Task: estimate the r²SCAN result for the BaCr/a-Al2O3 interface (remark: a learned potential made the glass).
Answer: separated-electrode WF 2.303 eV and unrelaxed W_sep 2.012 J m-2